Calculated properties

compound  space group  case  functional  remark  result
a-InGaZnO$_{4}$  -  O atom (bonded to 1 In and 3 Zn; 3.08 Å from the defect) at interstitial H (charge +1; as a hydroxyl; nearest metals Ga at 2.5 Å, In at 2.6 Å, In at 2.7 Å, In at 2.9 Å and Ga at 2.9 Å)  r2SCAN meta-GGA  not checked against measurements; a learned potential made the glass; includes a lasting rearrangement of the glass; without the cell's charged background, about 0.2 eV higher per unit of positive charge; with the core hole its sign may differ  initial-state contribution to the O 1s binding energy shift from the average over O atoms in the defect-free film 0.16 eV; initial-state chemical shift of the O 1s XPS binding energy from the same atom's defect-free value 0.23 eV
a-In-Ga-O (cation ratio In:Ga = 3:1)  -  O atom (neighbours Ga at 1.86 Å (which has 4 O), Ga at 1.88 Å (4 O), In at 2.43 Å (6 O)), defect-free, quenched sample 2, 1 eV broadening, energy scale calibrated to ZnO's measured peak  r2SCAN with a full core hole  not checked against measurements; a learned potential made the glass  oxygen K-edge photoabsorption cross section at peak 1 of 2 1.14 Mb; cross section at the 2nd of 2 maxima in the O K-edge NEXAFS 0.65 Mb
intermediate in the aqueous cleavage of the Si-N bond of Si(OH)2F-NHSiH3 (a cluster model of silicon nitride) by HF with H3O⁺  -  3 further explicit waters, etchant at 1 mol/L, its parts already together, associative path; at this point: adduct  B3LYP-D4/C-PCM  -  Si–N_LG distance (LG: leaving group) 1.959 angstrom
Ti(C$_{2}$H$_{5}$)Cl$_{3}$* dissociation to TiCl$_{3}$* + C$_{2}$H$_{5}$* on Al$_{3}$Ti(110)-Al  -  -  rev-vdW-DF2  this method puts whole depositions too far uphill  reaction energy at infinite separation of the adsorbed species 0.36 eV
RuCp2 adsorbed on bare RuO2(110)  -  coverage 0.85 per nm², intact  r2SCAN+rVV10  the slab's magnetism is unchecked; the slab's magnetism is probably much exaggerated  Bader net charge on the adsorbed molecule or its fragments 0.21 e; Φ(with adsorbate) − Φ(without adsorbate) -1.06 eV; adsorbate spin magnetic moment from Hirshfeld partitioning (absolute value) 0.00 μB
amorphous In-Ga-Zn-O (In:Ga:Zn = 2:3:1)  -  O atom (bonded to 3 Ga; 2.83 Å from the defect) at an O vacancy holding one H (charge -1; as H on metal; the missing O was bonded to 1 In, 2 Ga and 1 Zn; nearest metals Zn at 1.5 Å, Ga at 1.8 Å, Ga at 2.1 Å, Zn at 2.6 Å and In at 3.6 Å)  HSE06 on r2SCAN geometries  such values missed their lab check; a learned potential made the glass; metals trap two of the electrons, and in HSE06 such forms are almost never as stable as charge +1  electric quadrupole coupling constant C_Q of the O-17 nucleus 5.31 MHz
reaction Ru(acac)2(CO)* → Ru(acac)2* + CO* on Ru/Si-terminated CsCl-type RuSi(110)  -  acac: acetylacetonate  r2SCAN+rVV10//rev-vdW-DF2  the same calculation in rev-vdW-DF2 missed its lab check  barrier height from the adsorbed reactant to the transition state 1.22 eV
a-SiO$_{2}$ slab with 4.1 surface OH per nm²  -  bis(ethylcyclopentadienyl)ruthenium adsorbed on a full inhibitor layer of acetic acid (bound by AcOH + OH* → C2H3O2* + H2O; 3.4 per nm²), less one molecule per cell,, 1.45 nm² cell, gas at 10 Pa  transition-state theory on rev-vdW-DF2//r2SCAN+rVV10  not checked against measurements; one patch of a glass that a learned potential made; the slab has a lower form; with estimated vibrations  base-10 logarithm of the equilibrium fractional coverage of the intact adsorbate at 250 °C, without reactions -8.5
m-HfO$_{2}$  -  Ti$_{\mathrm{i}}$ defect, in its lowest form at each charge  HSE06 hybrid DFT  the spin is unsure; the supercell may bias an open shell's anisotropy; not checked against measurements  (+3/+2) charge transition level above the VBM at -1.5% hydrostatic volume change 3.182 eV; (+3/+2) charge transition level above the VBM at +1.5% hydrostatic volume change 3.259 eV; defect level E(+3/+2) − E$_{v}$, (001) biaxial strain of -2% 3.250 eV; defect level E(+3/+2) − E$_{v}$, (001) biaxial strain of +2% 3.242 eV; ε(+3/+2) − E$_{VBM}$ under [100] uniaxial stress at -1% strain 3.209 eV; ε(+3/+2) − E$_{VBM}$ under [100] uniaxial stress at +1% strain 3.219 eV
gaseous Ga(O)Me  -  name: methyloxogallium  binary-encounter-Bethe (BEB) theory on Hartree-Fock orbitals with an ωB97M-V threshold  not checked against measurements  maximum total EI cross section 7.76 Å²; electron energy at the ionization cross section maximum 80 eV
beta-Si$_{3}$N$_{4}$  P6$_{3}$/m  P$_{\mathrm{N}}$ defect, 6h N site, neutral, P relaxed off the site, 1e20 defects/cm³, averaged over directions  HSE06 (partly with r2SCAN force constants) + T-matrix and Boltzmann transport  the same calculation in r2SCAN missed its lab check; may not be converged in the phonon mesh; this method makes the pure crystal's conductivity far too high  lattice thermal conductivity (LTC) at T = 200 K 153 W/m-K; lattice thermal conductivity (LTC) at T = 400 K 79.9 W/m-K; lattice thermal conductivity (LTC) at T = 600 K 55.6 W/m-K
Mo(CH3)Cl adsorbed on Mo(110)  -  -  rev-vdW-DF2  this method missed its lab check  formation energy relative to Mo(s), CH$_{4}$(g), HCl(g) and H$_{2}$(g) -1.04 eV
the reaction Ir(CH2CHCH2)(CO)* → Ir(CO)* + CH2CHCH2* on Al/Ir-terminated IrAl(110)  -  -  rev-vdW-DF2  this method missed its lab check  barrier height from the adsorbed reactant to the transition state 1.18 eV
AlClF2 adsorbed on Al-terminated γ-TiAl(110)  -  -  RPBE//rev-vdW-DF2  the same calculation in rev-vdW-DF2 missed its lab check  ΔE$_{ads}$ (negative for stable adsorption) -1.59 eV; formation energy relative to Al(s), HCl(g), HF(g) and H$_{2}$(g) -4.90 eV
a-Al$_{2}$O$_{3}$ slab with 7.2 surface OH per nm²  -  reaction O-H* + MoO2Cl2 → O-MoO2Cl* + HCl at a full inhibitor layer of acetic acid (bound by AcOH + OH* → C2H3O2* + H2O; 5.4 per nm²), 1.11 nm² cell, gas at 10 Pa  transition-state theory on optB88-vdW//r2SCAN+rVV10  not checked against measurements; one patch of a glass that a learned potential made; the reference layer relaxed to a lower form; the slab has a lower form; with estimated vibrations  lg(k$_{des}$/s⁻¹) for gaseous product desorption, T = 400 °C 12.2
the gas-phase reaction HfF3Cl → HfF3 + Cl  -  -  ωB97M(2)//PBE0-D3(BJ)  not checked against measurements  bond dissociation enthalpy at 298 K 507.7 kJ/mol